Simulation summary

| formula | symmetry | system | theory | remark | result |
|---|---|---|---|---|---|
| diamond cubic Si | - | Ta(Si) center | DFT-r2SCAN | may be far off, from a poor partition | Bader charge on Ta for defect charge state q = +1 0.90 e; Bader charge on Ta for defect charge state q = 0 0.92 e; Bader charge on Ta for defect charge state q = -1 0.85 e |
| W(110) (clean surface) | - | ordered monolayer of the phosphonic acid C11H25O3P (R-PO(OH)2 → RPO3H* + ½ H2, R = undecyl), 4.04 molecules per nm², 2 per cell | optB88-vdW on rev-vdW-DF2 geometries | this kind of calculation missed its lab check; such changes were mostly too negative; noisy by about 0.05 eV | work function shift ΔΦ on coating -2.76 eV |
| Co | P6_3/mmc | randomly placed Si atoms on Co sites, 3.1 per 100 lattice sites, begun with parallel moments | DFT-PBEsol | - | root-mean-square displacement of atoms from their ideal lattice positions 0.01 Å; largest principal strain against the perfect crystal at equal volume (in any cell, uncertain by up to 2 points) 0.2 % |
| amorphous In-Ga-Zn-O (In:Ga:Zn = 1:1:2) | - | Zn atom (neighbours O at 1.89, 1.92 and 1.94 Å; H at 1.75 Å; nearest metal Ga at 2.92 Å; 1.75 Å from the defect) at an O vacancy holding one H (charge +1; as H on metal; the missing O was bonded to 2 In and 2 Zn; nearest metals Zn at 1.9 Å, In at 2.1 Å, In at 2.5 Å, Zn at 3.0 Å and Ga at 3.4 Å) | DFT-r2SCAN | not checked against measurements; a learned potential made the glass; without the cell's charged background, about 0.2 eV higher per unit of positive charge; with the core hole its sign may differ | initial-state Zn 1s core-level shift (CLS) from the mean Zn binding energy in the defect-free film 0.19 eV; ΔE_B(Zn 1s, initial state) with respect to the same site in the defect-free cell 0.79 eV |
| hydrogen interstitial (H_i) in low-density amorphous InGaZnO4, density 4.75 g/cc | - | 168-atom sample no. 5 | r²SCAN + transition-state theory | a learned potential made the glass; the activation energy is too high, to judge by measurements | log₁₀(D / cm² s⁻¹) in charge state +1 at 100 °C -21.6; log₁₀(D / cm² s⁻¹) in charge state +1 at 200 °C -17.3; log₁₀(D / cm² s⁻¹) in charge state +1 at 300 °C -14.4; log₁₀(D / cm² s⁻¹) in charge state +1 at 400 °C -12.5 |
| gas-phase dissociation MoOCl(OMe)⁺ → MoOCl⁺ + OCH3 | - | - | ωB97M-V//ωB97X-D3(BJ) | not checked against measurements | dissociation energy D_0 4.02 eV |
| gas-phase ion-pair formation e⁻ + In(CH2tBu)Cl2 → In(CH2tBu)Cl⁺ + Cl⁻ + e⁻ | - | - | PBE0-D3(BJ)//ωB97X-D3(BJ) | not checked against measurements | thermodynamic threshold energy at 0 K 6.89 eV |
| pristine NiAl(110) | - | surface Ni atom (bonded to 6 Al and 4 Ni, and to Mo of the adsorbate; 0.1 Å below the adsorbate-free surface's top heavy atom; one of 2 alike) beside reacted Mo(CO)6 (split into C5MoO5 (on Al and Ni) and CO (on Ni)), coverage 1.08 per nm² | r²SCAN ΔSCF on r²SCAN+rVV10 geometries | its lab check passed, but had no case like this; other products may be lower | Ni 2p3/2 core-level binding energy (CLBE, Fermi-level reference, aligned to one measured peak) 852.59 eV; Ni 2p3/2 chemical shift referenced to the substrate's own Ni 2p3/2 line -0.28 eV; Ni 2p3/2 initial-state shift vs. the substrate line -0.27 eV; Ni 2p3/2 core-level shift from the substrate line (final-state part only) -0.01 eV |
| lone Mo adatom on the Au-alloyed Cu(100) surface, with Au in 25% of top-layer sites | - | - | transition-state theory on RPBE with r²SCAN+rVV10's prefactor | not checked against measurements; the adatom is metastable, as it's lower once it enters or rearranges the surface; the added element's arrangement is assumed | surface-diffusion hop rate per path, lowest-barrier direction, 25 °C 110000 s⁻¹; surface-diffusion hop rate per path, lowest-barrier direction, 100 °C 3.8e+06 s⁻¹; surface-diffusion hop rate per path, lowest-barrier direction, 250 °C 2.1e+08 s⁻¹; surface-diffusion hop rate per path, lowest-barrier direction, 400 °C 2e+09 s⁻¹ |
| the reaction PF2O* → PF2* + O* on Ir(111) | - | - | RPBE//rev-vdW-DF2 | - | energy barrier for the surface reaction from the adsorbed initial state 1.95 eV |
| bare (0001) face of ruthenium | - | reaction HfI4 → HfI3* + I* at a full inhibitor layer of butanal (bound by butanal → C4H7O* + ½ H2; 3.8 per nm²), less one molecule per cell,, 1.57 nm² cell | rev-vdW-DF2//r²SCAN+rVV10 | not checked against measurements; the inhibitors move aside, over an unknown barrier | reaction energy to the adsorbed products, relative to the separated reactants -3.82 eV |
| vacuum-separated HfO2 (101) slab containing 6 cation planes and constructed from the non-centrosymmetric orthorhombic structure (space group Pca2_1) | - | polar axis c, with 3 H2O taken up on each face and 1 × (H⁺ taken off on the positive face and H⁺ added on the negative face) per 36 Å² cell | HSE06 on r²SCAN+rVV10 geometries | not checked against measurements; sensitive to the arrangement of H; the k-mesh can miss a band edge | ionization potential E_vac − E_VBM at the positively polarized surface 6.17 eV; ionisation energy at the polarisation's negative face 6.30 eV; EA of the positively polarized surface 0.94 eV; χ (P⁻ surface) 1.06 eV; calculated E_gap (counting any surface states) 5.24 eV |
| the gas-phase dissociative electron attachment e⁻ + Ge(OEt)2 → Ge(OEt) + OEt⁻ | - | - | r²SCAN-D4//ωB97X-D3(BJ) | not checked against measurements | thermodynamic threshold energy at 0 K 2.26 eV |
| ScAl3 | Pm-3m | free-standing 3.06 nm thick (100) film, 15 atomic layers, both faces Al-terminated, 300 K, current along [011] | DFT-r2SCAN | not checked against measurements | ballistic conductance per unit width at E − E_F = -0.2 eV 21.1 G₀/nm; ballistic conductance per unit width at E − E_F = -0.1 eV 20.5 G₀/nm; ballistic conductance per unit width at E − E_F = +0.1 eV 19.6 G₀/nm; ballistic conductance per unit width at E − E_F = +0.2 eV 18.9 G₀/nm |
| gaseous RhHBr2 | - | - | PBE0-D3(BJ) | a ground state's spin is unsure | ΔE_ST (E_T − E_S) -11.9 kJ/mol |
| amorphous SiO2 with 4.1 OH per nm² | - | HfCl4 adsorbed on a full inhibitor layer of (3-aminopropyl)triethoxysilane (bound by APTES + H* → SiC7H18NO2* + C2H6O; 1.4 per nm²), 1.45 nm² cell | r²SCAN+rVV10 | one patch of a glass that a learned potential made; the slab has a lower form | closest Hf···O contact, Hf of the molecule to O of an inhibitor 2.29 Å; z-position of the precursor Hf relative to the top heavy atom of the undisturbed layer 0.1 Å; Bader charge of the adsorbate -0.11 e |
| HCl on hydroxylated bixbyite In2O3(111) with 3.4 bridging OH per nm² | - | coverage 0.56 per nm², intact | rev-vdW-DF2//r²SCAN+rVV10 | not checked against measurements; at best metastable, as a reacted form is lower in r2SCAN+rVV10 | E_ads (negative for stable adsorption) -0.22 eV |
| surface V_Si on LaSi2(112) (ThSi2 prototype, Si termination) | - | ideal cut, lowest-energy termination | r²SCAN + transition-state theory with r²SCAN vibrations | this method missed its lab check on pure metals' adatoms; a lower path may exist; this ideal face wouldn't be stable in equilibrium | log10 D_defect (cm²/s) at 300 °C, ∥ [-110] -30.6; log10 [δ_sD_s (cm³/s)] along [-110], 100 °C, stoichiometric compound -67.5; log10 [δ_sD_s (cm³/s)] along [-110], 300 °C, stoichiometric compound -47.0; log10 [δ_sD_s (cm³/s)] along [-110], 400 °C, stoichiometric compound -41.3 |
| Rh_4 cluster supported on a MoS2 monolayer | - | unreacted with the surface | HSE06+D3(BJ)//r²SCAN+rVV10 | the same calculation in r2SCAN+rVV10 missed its lab check | energy of the heaped or upright form less the flat-lying form -0.23 eV |
| one Ru adatom at the triangular-microfaceted B step of the Ni(111) surface | - | - | transition-state theory on r²SCAN+rVV10 with RPBE's prefactor | this method missed its lab check on barriers; the adatom is metastable, as it's lower once it enters or rearranges the surface; the prefactor is assumed, and may be tenfold off; only a scale, as the barrier is under 3 kT | step-edge exchange rate per path for adatom descent at 25 °C 1.3e+12 s⁻¹; step-edge exchange rate per path for adatom descent at 100 °C 1.4e+12 s⁻¹; step-edge exchange rate per path for adatom descent at 250 °C 1.6e+12 s⁻¹; step-edge exchange rate per path for adatom descent at 400 °C 1.7e+12 s⁻¹ |
| bare Ag(111) | - | ordered monolayer of the thiol C12H10S (R-SH → RS* + ½ H2, R = biphenyl-4-yl), 4.63 molecules per nm², 2 per cell | BEEF-vdW on rev-vdW-DF2 geometries | not checked against measurements; without the metal adatoms that real thiolates bind | ΔE_rxn per molecule (vs uncoated surface + gas, negative if favourable) -0.66 eV |
| [In(C5H7O2)(OH)(H2O)3]+ in aqueous media | - | octahedral, singlet, ligand bound by 2 carbonyl O; ligand, in any protonation state: acetylacetonate | B3LYP-D4/C-PCM with no outer waters | - | shortest bond length from In to the ligand's carbonyl O 2.139 Å; longest bond length from In to the ligand's carbonyl O 2.153 Å; In–O(hydroxide) bond distance 2.050 Å; length of the shortest In–OH₂ bond 2.285 Å; longest In–water bond distance 2.291 Å |
| gaseous RhBr⁻ | - | doublet, anion of: rhodium monobromide | ωB97M-V//ωB97X-D3(BJ) | - | ΔE_el(doublet → quartet) 0.25 eV |
| thermal ALD of Mo on Mo(110) from Mo(N(CH3)2)4, then HI, then H2 | - | doses: 10 Pa for 2 s then 100 Pa for 10 s then 100 Pa for 10 s, with 5 s purges | a mean-field microkinetic model on optB88-vdW//rev-vdW-DF2 (worse than guessing on published processes) | this model missed its lab check; the model has no sink for the precursor's carbon, so any that stays limits growth; saturation is unsure, as dense layers rebuild the surface; no growth of Mo, with solid C favoured; that may be false, as this functional puts deposition too far uphill; not yet steady | net Mo growth per cycle at 400 °C 0.0076 atoms/nm² |